DFT results

Crystal	Space group	System	Functional	Result
monoclinic Mn3LiO6	No. 8	V_O⁰	r2SCAN	ΔM_tot per vacancy 0.00 Bohr magnetons
cubic TlRh2Sc	No. 225	V_Rh⁰, at the Rh-rich extreme	r2SCAN	defect formation enthalpy ΔH_f 1.06 eV
trigonal PbSe2	No. 164	-	vdW-DF3-opt2	sliding energy barrier 5.04 meV/Å^2; barrier height for layer gliding (at the higher-barrier gap where there are two) 5.04 meV/Å^2
tetragonal BeCd4Se5	No. 82	-	HSEsol	magnetic moment per atom 0.00 Bohr magnetons per atom
LaAu3Sn2	P6/mmm	-	r2SCAN	volumetric mass density 11.45 g cm⁻³; energy above the convex hull of competing phases 231 meV/atom; cohesive energy E_c 3.80 eV per atom; DOS at E_F 0.50 per eV per atom
LaPd4P2	P42/mnm	-	r2SCAN	magnetic moment per atom 0.00 Bohr magnetons per atom
orthorhombic Na2SiO3	No. 36	-	HSE06	calculated direct band gap 6.06 eV
olivine-type Mg2GeSe4	-	V_Mg⁰, at the Mg-rich extreme	r2SCAN	defect formation enthalpy ΔH_f 4.71 eV